beta-Si3N4, interstitial Ag, charge 0, spin 1/2, about C3h symmetry, nucleus: N with 3 Si at 1.75 to 1.77 Å and 1 Ag at 2.53 Å, 2.53 Å from the atom with the most spin, mean of 3 alike
functional: HSE06
nitrogen-14 hyperfine interaction tensor eigenvalue closest to zero: 10.9 MHz
¹⁴N A-tensor eigenvalue of intermediate magnitude: 11.1 MHz
principal ¹⁴N hyperfine coupling constant of largest magnitude: 19.9 MHz
core-polarization contribution to the ¹⁴N isotropic hyperfine coupling constant: -2.75 MHz

thermal ALD of CuAl2 on Al/Cu-terminated θ-CuAl2(101) from Cu(hfac)(cod), then Al(C2H5)3, doses: 10 Pa for 2 s then 100 Pa for 10 s, with 5 s purges, cod: 1,5-cyclooctadiene, hfac: hexafluoroacetylacetonate
functional: a mean-field microkinetic model on r²SCAN+rVV10//rev-vdW-DF2 (worse than guessing on published processes)
remark: this model missed its lab check; the precursor already loosens a ligand as it lands; the model has no sink for the precursor's carbon, so any that stays limits growth; saturation is unsure, as dense layers rebuild the surface; no growth of CuAl2, with solid C favoured; that may be false, as this functional puts deposition too far uphill
net GPC (Al, 200 °C): 0.00 atoms/nm²
net GPC (Cu, 200 °C): 0.00 atoms/nm²
net GPC (Al, 300 °C): 0.00 atoms/nm²
net GPC (Cu, 300 °C): 0.00 atoms/nm²
net GPC (Al, 400 °C): 0.00 atoms/nm²
net GPC (Cu, 400 °C): 0.00 atoms/nm²

CH3NH2 adsorbed on Al/Ru-terminated RuAl(110)
functional: rev-vdW-DF2
remark: this method missed its lab check
binding energy to the surface (negative if bound): -1.24 eV
formation energy (gas-phase references: CH4, NH3, H2): -0.20 eV

CH3O adsorbate on the Hf/N-terminated HfN(100) facet
functional: RPBE//rev-vdW-DF2
remark: the same calculation in rev-vdW-DF2 missed its lab check
formation energy (gas-phase references: CH4, H2O, H2): -0.25 eV

amorphous In-Ga-Zn oxide (In:Ga:Zn = 3:1:1), O atom (of a hydroxyl; neighbours Ga at 1.93 Å (which has 5 O), Ga at 2.11 Å (6 O), In at 2.62 Å (6 O); H at 0.982 Å; 0.98 Å from the defect) at interstitial H (charge +1; as a hydroxyl; nearest metals Ga at 2.4 Å, In at 2.6 Å, Ga at 2.6 Å, In at 2.9 Å and In at 2.9 Å)
functional: r2SCAN
remark: not checked against measurements; a learned potential made the glass; without the cell's charged background, about 0.2 eV higher per unit of positive charge; with the core hole its sign may differ
initial-state oxygen 1s core-electron binding energy minus its mean value in the film without defects: 0.40 eV
initial-state O 1s core-level binding energy shift relative to the same atom in the defect-free structure: 1.18 eV

bixbyite In2O3 in Ia-3, C on O's site next to F on O's site, charge 0, spin 1/2, about C1 symmetry, nucleus: C with 4 In at 2.11 to 2.33 Å, part of the defect and with the most spin
functional: DD-PBE0 on HSE06 geometries
remark: this charge is never the stable one
¹³C isotropic hyperfine parameter a_iso: 40.8 MHz
axial component b of the carbon-13 hyperfine tensor (A∥ = a + 2b): 55.3 MHz
Voronoi spin population of the atom: 0.683 electrons

4H-SiC (P63mc) with V on 2.78% of the C sites (1.3×10²¹ cm⁻³), periodic array of neutral dopants, site beside 4 Si (hexagonal), at the undoped r2SCAN lattice, site symmetry m, no spin-orbit coupling
functional: TASK on r²SCAN geometries
remark: not checked against measurements; another form is close in energy, and other methods may prefer it
calculated mean energy of the second-lowest majority-spin V d gap level relative to the VBM: 1.61 eV
calculated bottom of the second-lowest majority-spin V d level in the gap (above the valence band edge): 1.36 eV
calculated top of the second-lowest majority-spin V d level in the gap (above the valence band edge): 1.80 eV
fractional occupation of the second-lowest majority-channel V d level in the gap: 100 %
share on V of the second-lowest majority-spin V d level in the gap: 70 %

otherwise clean Si(001)-2×1 under −1.5% in-plane strain, reaction SiH2Cl* → SiHCl* + H* (decomposition of an adsorbed fragment; the group's H moves to a surface Si atom that is three or more bonds from its site, and its Si atom bonds to a surface Si atom that is two bonds from its site) at the two atoms of one dimer (Si-SiH2Cl and Si-Cl), 2.29 nm² cell
functional: transition-state theory on r²SCAN+rVV10
remark: this method missed its lab check on barriers; a bare dimer is flat rather than buckled in some state; a spin crossing wasn't calculated; the reference surface relaxed to a lower form
common logarithm of the reaction rate constant over the barrier (s⁻¹) at T = 400 °C: 6.1
common logarithm of the reaction rate constant over the barrier (s⁻¹) at T = 600 °C: 7.6
common logarithm of the reaction rate constant over the barrier (s⁻¹) at T = 800 °C: 8.6
common logarithm of the reaction rate constant over the barrier (s⁻¹) at T = 1000 °C: 9.3

C substituting for Si close to the interface between Al2O3 and 4H-SiC(0001), 0.6 Å into the 4H-SiC from interface 2, the C face, (000-1), of 4H-SiC against Al2O3, at a site bonded to 4 C, Fermi level at the VBM of 4H-SiC, against graphite and Si
functional: HISS
remark: one site in one model; includes a wider rearrangement of the stack; not converged with the cell's size; not checked against measurements
E^f (q = -2): 9.29 eV

CCHCHC_ads on iridium (100)
functional: rev-vdW-DF2
total net Bader charge summed over the adsorbate atoms: -0.68 e
ΔΦ (after minus before adsorption) at one adsorbate per 1.19 nm²: -0.60 eV
highest unscaled harmonic adsorbate frequency ω_max: 3084 cm-1

a free-standing (010) film of 6 cation layers cut from polar orthorhombic (Pca21) Hf0.5Zr0.5O2, polar axis c, Hf and Zr in alternate planes, 2×1 cell, bare, doped with 1 Ge for Hf per 53 Å² cell, dopants in the middle layers
functional: one-shot HSE06 on r²SCAN+rVV10 orbitals and geometries
remark: not checked against measurements; the k-mesh can miss a band edge
surface ionization potential on the side where the vacuum level lies higher: 8.91 eV
ionisation potential referenced to the lower of the two faces' vacuum levels: 8.67 eV
χ (face with higher E_vac): 3.95 eV
χ (surface with lower E_vac): 3.71 eV
calculated energy band gap (counting any surface states): 4.97 eV

AlN(10-10) with one NH2 on each surface Al atom and one H on each surface N atom, Ti atom (in Cl3Ti; bonded to 3 Cl, and to 2 N of the surface) of the adsorbed product of the step N-H* + TiCl4 → N-TiCl3* + HCl, coverage 1.08 per nm²
functional: r²SCAN on r²SCAN+rVV10 geometries
remark: the product may have lower forms
initial-state Bader charge of Ti (no core hole): 1.96 e
Q_Bader of Ti (final state, incl. core-hole charge): 1.74 e
Bader electron gain ΔN of the adsorbate in response to core ionization (overestimates the transferred charge): 0.66